First-principles data

## MoSi2 (molybdenum disilicide) (I4/mmm), Pd replacing Si (Pd_Si)
r2SCAN + defect scattering theory results
remark: not checked against measurements; only the initial slope, as a whole at.% may add far less; may not be converged with the cell's size
direction-averaged residual resistivity per atomic percent in the dilute limit: 211 μΩ cm per at.%
specific residual resistivity along the a axis (dilute limit): 240 μΩ cm per at.%
Δρ_0,c per at.% in the dilute limit: 152 μΩ cm per at.%

## the aqueous cleavage of the Si-Si bond of SiH2-Si on an edge of a ten-atom cage cut from silicon and capped with H, as on a (100) face (a cluster model of silicon) by HF2⁻, 3 further explicit waters, etchant at 1 mol/L, associative path
PBE0-D3(BJ)/SMD//B3LYP-D4 results
remark: this method missed its lab check; no saddle was found, so a constrained structure stands in for it
ΔG_TS2 (Si-Si breaking, T = 25 °C, relative to the free reactants): 104.0 kJ/mol

## gas-phase reaction [Ga(NMe2)]2 → 2 Ga(NMe2)
PBE0-D3(BJ) results
remark: not checked against measurements
heat of dissociation at 298 K: 83.0 kJ/mol
reaction entropy change at 298 K, 1 bar: 168 J/(mol K)

## monoclinic (P21/c) ZrO2 with Ce on 9.38% of the cation sites, stress-free, one quasi-random Zr29Ce3O64 cell
r2SCAN meta-GGA results
remark: not checked against measurements
average high-frequency dielectric constant ε_∞: 5.01

## Y-substituted Al0.67Sc0.33N in the rocksalt structure (Y cation-site fraction 8.33%), 0 GPa, Al28Sc16Y4N48 quasirandom supercell, single configuration
DFT (PBEsol) results
remark: the same calculation in r2SCAN+rVV10 missed its lab check
energy relative to the wurtzite phase: 54.8 meV per formula unit

## gas-phase reaction ZnMe(GeH3) → ZnMe + GeH3
ωB97M-V//PBE0-D3(BJ) results
BDE at 298 K: 279.8 kJ/mol
Gibbs free energy of reaction at 298 K and 1 bar: 237 kJ/mol
Gibbs free energy of reaction at 500 K and 1 bar: 206 kJ/mol
Gibbs free energy of reaction at 700 K and 1 bar: 175 kJ/mol

## amorphous oxide of Ga and Zn in the atomic ratio 1:5, O atom (bonded to 1 Ga and 3 Zn; 2.75 Å from the defect) at interstitial H (charge -1; as H on metal; nearest metals Zn at 1.6 Å, Zn at 2.7 Å, Zn at 2.8 Å, Zn at 3.0 Å and Zn at 3.2 Å)
HSE06 on r2SCAN geometries results
remark: such values missed their lab check; a learned potential made the glass; usually not the lowest form at this charge; includes a lasting rearrangement of the glass
NQCC C_Q for ¹⁷O: 2.33 MHz

## wurtzite AlN (11-20) slab model (space group P63mc, 16 cation layers, no substrate), without adsorbed species
r2SCAN+rVV10 results
remark: not checked against measurements
effective CN in cation plane 7, numbered from the surface inward and averaged over both faces: 4.0
effective CN in cation plane 8, numbered from the surface inward and averaged over both faces: 4.0

## the gas-phase ligand exchange RhCp(CO)2 + AlCl3 → RhCl(CO)2 + AlCpCl2
r2SCAN-D4//ωB97X-D3(BJ) results
remark: not checked against measurements
ΔH of reaction at 298 K: 149.3 kJ/mol

## Ni(cyclo[CCHCHCHCH])(NO) adsorbed on Ni-terminated δ-Ni2Si(100) (axes b < a < c)
r2SCAN+rVV10//rev-vdW-DF2 results
remark: the same calculation in rev-vdW-DF2 missed its lab check
ΔE_form, energy zero set by solid Ni and CH4, NH3, H2O and H2 gases: 8.36 eV

## amorphous oxide of In and Zn in the atomic ratio 5:1, O atom (of a hydroxyl; neighbours In at 2.14 Å (which has 5 O), Zn at 2.46 Å (5 O), In at 2.48 Å (6 O), In at 2.52 Å (6 O); H at 1.012 Å; 1.01 Å from the defect) at interstitial H (charge -1; as a hydroxyl; nearest metals In at 2.6 Å, In at 2.7 Å, In at 2.8 Å, In at 2.9 Å and In at 2.9 Å)
r2SCAN meta-GGA results
remark: such values missed their lab check; a learned potential made the glass; it may ionize in a larger cell; metals trap two of the electrons, and in HSE06 such forms are almost never as stable as charge +1; includes a lasting rearrangement of the glass
NQCC C_Q for ¹⁷O: -4.07 MHz
quadrupole asymmetry parameter η: 0.37

## hydroxyl-terminated wurtzite ZnO(0001) with bridging OH at a surface density of 5.6 nm⁻², Cl atom (in Cl3Si; bonded to Si; one of 3 alike) of reacted SiCl4 (split into Cl3Si (on O) and Cl (on Zn)), adsorbed at a surface density of 0.92 × 10¹⁴ per cm²
r2SCAN+rVV10 results
remark: the slab has an unscreened polarization field; other products may be lower
length of the Cl–Si bond: 2.06 Å
vertical distance above the highest heavy atom of the adsorbate-free surface: 2.4 Å

## amorphous form of InGaZnO4, O atom (bonded to 1 In and 2 Ga at 1.88 to 2.20 Å), non-defective cell, melt-quench realization 3
r2SCAN with semicore states results
remark: such values missed their lab check; a learned potential made the glass
NQCC C_Q for ¹⁷O: 4.11 MHz

## one Ir atom adsorbed on a freestanding 1H-MoS2 monolayer bearing one upper-surface V_S, at 6% biaxial tension
r2SCAN+rVV10 results
remark: this method missed its lab check
depth of the deepest binding site below the free-atom energy (positive if bound): 6.02 eV
penetration transition-state energy vs. free atom: -4.92 eV
ΔE at the most stable site vs. bulk Ir: 1.57 eV
ΔE_TS for passing through the sheet (ref. bulk Ir): 2.67 eV

## bare RuAl (110) substrate, Ru atom (bonded to 10 C) of intact adsorbed RuCp2, adsorbed at a surface density of 1.00 × 10¹⁴ per cm²
RPBE ΔSCF on r2SCAN+rVV10 geometries results
remark: not checked against measurements; at best metastable, as a reacted form is lower; a charge-transfer final state, so the main line may lie higher; less sure for a transition metal in a compound
core-level Ru 3d5/2 binding-energy shift (relative to Ru bonded to 10 C in gaseous RuCp2, after adding the adsorbate-free surface's work function): -0.67 eV

## the aqueous cleavage of the Ge-O bond of GeF3-OGe(OH)3 (a cluster model of GeO2) by H2O2 (keeping its O-O bond), 3 further explicit waters, etchant at 1 mol/L, associative path
LC-ωPBE-D3(BJ)/SMD//B3LYP-D4 results
remark: this method missed its lab check; no saddle was found, so a constrained structure stands in for it; in ωB97M-V/SMD it lies below a neighboring minimum, so is no barrier from that side
activation free energy from the separated reactants to the first transition state (Ge–O bond formation) at 25 °C: 29.0 kJ/mol

## gaseous SiH3Ph, name: phenylsilane
B2GP-PLYP-D3(BJ)//ωB97X-D3(BJ) results
remark: not checked against measurements
vertical ionization potential: 9.28 eV
first adiabatic ionization energy: 9.03 eV

## amorphous oxide of In and Zn in the atomic ratio 1:2, Zn atom (bonded to 5 O; 3.51 Å from the defect) at interstitial H (charge +1; as a hydroxyl; nearest metals Zn at 2.5 Å, In at 2.5 Å, In at 2.7 Å, In at 2.7 Å and In at 2.8 Å)
LAK on r2SCAN geometries results
remark: such values missed their lab check; a learned potential made the glass
nuclear quadrupole coupling constant C_Q of ⁶⁷Zn: 7.9 MHz

## Cl_O in amorphous In-Ga-Zn-O (In:Ga:Zn = 2:2:1), oxygen position formerly bound to one gallium (1.86 Å) and two indium atoms (2.09, 2.23 Å)
HISS results
remark: a learned potential made the glass; not checked against measurements; one site in one model; the ion has left its site, so it's more like an interstitial near a neutral vacancy
trap depth E_c − E_t (+/−): -0.25 eV

## a-In-Ga-Zn-O (In:Ga:Zn = 3:1:1) containing an O_i defect, site hosting a peroxo group at net defect charge 0, with Zn–O (1.97 Å) and Ga–O (2.04 Å) bonds to one atom and two In–O bonds (2.09, 2.19 Å) to the other
DD-PBE0 results
remark: a learned potential made the glass; not checked against measurements, and a related check on crystals missed; a single hole may be bound too weakly; one site in one model
correlation energy U including structural relaxation: -1.51 eV

## the gas-phase reaction BiF3 + NH3 → BiF2(NH2) + HF
PBE0-D3(BJ) results
remark: not checked against measurements; the saddle lies below the separated products; the barrier from the reactants' complex may be much higher
ΔH‡ (298 K), one step, relative to separated reactants: -1.0 kJ/mol
activation entropy at 298 K and 1 bar for a single step, relative to separated reactants: -135 J/(mol K)

## InAs (F-43m) with Ge replacing 3.12% of the As atoms (5.6×10²⁰ cm⁻³), non-SOC calculation, ordered array of charge-neutral dopants, undoped r2SCAN+rVV10 cell parameters
LAK on r2SCAN geometries results
remark: not checked against measurements
calculated band gap of the pristine host: 0.593 eV

## gaseous RhI⁻, doublet, anion of: rhodium monoiodide
r2SCAN-D4//ωB97X-D3(BJ) results
relative electronic energy of the quartet state (doublet = 0): 0.11 eV

## ZrP (Fm-3m)
RPBE + Boltzmann transport with electron-phonon scattering results
remark: the same calculation in r2SCAN missed its lab check
phonon-limited electrical resistivity at 295 K: 29.3 μΩ·cm
carrier mean free path of the electrons at 295 K, as the ρλ product over the electron-phonon resistivity: 3.30 nm

## asymmetric 35° (7 -9 2 13)/(-5 -1 6 17) grain boundary in hcp Ru
LAK + Landauer transport results
remark: the same calculation in r2SCAN missed its lab check
area-specific resistance: 0.716 fΩ m²
1 − T̄ for electrons incident from the (7 -9 2 13) grain (T̄ = mean transmission probability): 55.1 %
1 − T̄ for electrons incident from the (-5 -1 6 17) grain (T̄ = mean transmission probability): 56.1 %
areal Landauer conductance: 0.7768 ×10¹⁵ S/m²

## gaseous HfCl(NMe2), name: chloro(dimethylamido)hafnium
ωB97M-V//ωB97X-D3(BJ) results
Hf-centred 5d character of the orbital holding the additional electron in the structurally relaxed anion: 92 %
added-electron orbital character not attributable to occupied free-atom shells (geometry-optimized anion): 7 %
RMS radius of the excess-electron orbital in the relaxed anion: 1.6 Å

## substitutional defect O_S in an unsupported GaS sheet one monolayer thick
r2SCAN+rVV10 + SOC results
remark: such values missed their lab check
trap level E_t − E_v (0/−): 3.04 eV
trap depth E_c − E_t (0/−): -0.24 eV
vacuum-referenced (0/-1) charge transition level: -3.45 eV

## amorphous 1:1:4 indium-gallium-zinc oxide, Ga atom (bonded to 4 O; 3.92 Å from the defect) at an O vacancy (charge 0; the missing O was bonded to 4 Zn; nearest metals Zn at 1.5 Å, Zn at 1.8 Å, Zn at 1.9 Å, Zn at 2.8 Å and Zn at 3.3 Å)
LAK on r2SCAN geometries results
remark: such values missed their lab check; a learned potential made the glass
⁷¹Ga quadrupolar coupling constant C_Q: -13.1 MHz

## amorphous In-Ga-Zn oxide (In:Ga:Zn = 4:2:3), O atom (bonded to 2 In and 1 Ga at 1.87 to 2.39 Å), defect-free, quenched sample 4
HSE06 on r2SCAN geometries results
remark: such values missed their lab check; a learned potential made the glass; the sign means little, as η is near 1
NQCC C_Q for ¹⁷O: 3.37 MHz

## organosilicate glass (SiCOH) with CH3/Si = 2/3 (Si27C18O45H54 model), reaction Si-CH3 + H2S → Si-SH + CH4 of one molecule with one Si-CH3 bond, a single 1.84 Å bond, picked for its low product energy, between the attacked Si (bound to 3 O, 1 C) and the leaving C (bound to 3 H, 1 Si, angles to the bond 110°, 111°, 111°)
r2SCAN on r2SCAN+rVV10 geometries results
remark: the same calculation in r2SCAN+rVV10 missed its lab check on reaction energies; the glass is a bond-switching model
E_products − E_reactants (free molecule and empty glass as reactants, byproduct removed to the gas phase): -0.69 eV

## a C vacancy with N in place of Si beside it near the interface of SiO2 on the polar faces of 4H-SiC, 3.8 Å into the 4H-SiC from interface 1, the Si face, (0001), of 4H-SiC against SiO2
TASK results
remark: one site in one model; the defect moves or rebonds away from this site; includes a wider rearrangement of the stack; a broken-symmetry spin state; the same calculation in HSE06 missed its lab check
thermodynamic transition level ε(0/-1) relative to the 4H-SiC valence band maximum: 1.14 eV

## H-covered Si0.5Ge0.5(001) 2×1 surface, epitaxially strained by −2.0% to match Si, reaction SiCl2(g) + H* → SiHCl2* (insertion in a surface bond) at a surface Si atom, 2.36 nm² supercell
ωB97M-V//r2SCAN+rVV10 results
remark: not checked against measurements; one random arrangement of the alloy
precursor-state adsorption energy before reaction (negative = bound): -0.57 eV
energy of reaction, from isolated reactants to product: -1.80 eV